Computed values

compound, case, method, remark, shortest bond from adsorbate C to surface Ir [Å]
"HCHO on p(2×2)-O/Ir(111), 0.25 ML O in fcc hollows", molecularly adsorbed at 0.98 per nm², RPBE, "at best metastable, as a reacted form is lower in r2SCAN+rVV10", 2.11